Simulation summary

We ran HSE06 on Co₂LiNaO₄ in R3̄m, rhombohedral (1/1 superlattice) and found that its calculated band gap is 4.15 eV. We ran r²SCAN on In₄AlP₄Bi in Imm2, orthorhombic and found that its calculated band gap is 0.00 eV. We ran HSE06 on RuTiTe in F4̄3m, cubic (keeping the TiFeTe lattice) and found that its calculated band gap is 1.71 eV. We ran HSE06+D3(BJ) on SiTe in Cmc2₁, orthorhombic and found that its calculated band gap is 1.17 eV. Experimentally, SiTe (amorphous) has an optical gap of 1.24 eV (mobility edge to mobility edge transition, pump-probe reflectivity). When ZnRu₃ in P6̄m2, hexagonal is calculated with r²SCAN+SOC, the calculated band gap is 0.00 eV. We ran ωB97X on ZnMg₂O₃ in P4/nmm, tetragonal and found that its calculated band gap is 9.16 eV. When NbReS3Se in P3m1 is calculated with HLE17, the calculated band gap is 0.00 eV. We ran DD-r²SCANH on Mg₂BaAs₂O₈ in R3̄, rhombohedral (1.5 GPa) and found that its calculated band gap is 7.68 eV.